DFT results

With HSE06, we obtain for the V_O defect in 1:2 ordered perovskite barium magnesium tantalate (6i Wyckoff site with reduced coordinates (0.17, 0.83, 0.68)) (remark: further charges may be stable) a (+/2+) thermodynamic transition level above the valence band edge of 3.44 eV, a (+/2+) thermodynamic transition level below the conduction band edge of 1.42 eV, a (0/+) thermodynamic transition level above the valence band edge of 4.18 eV and a (0/+) thermodynamic transition level below the conduction band edge of 0.68 eV.

Calculations on the (1 1 1) face of cubic Laves phase CaPt₂ (outermost layer Pt, subsurface Ca) with r2SCAN yield a workfunction of 3.69 eV.

Calculations on the Pm_Y defect in orthorhombic YGaS₃ (space group Ama2) with HSE06 (remark: 4f levels left out) yield a (0/2+) thermodynamic transition level above the valence band edge of 0.07 eV and a (0/2+) thermodynamic transition level below the conduction band edge of 2.77 eV.

Calculations on the V_Cu defect in CuAu-type copper indium sulfide (at the allowed chemical potentials that minimize its formation energy) with r²SCAN with HSE06 band edges yield a formation energy in the 0 charge state with the Fermi level at the valence band maximum of 0.78 eV and a formation energy in the -1 charge state with the Fermi level at the valence band maximum of 0.84 eV.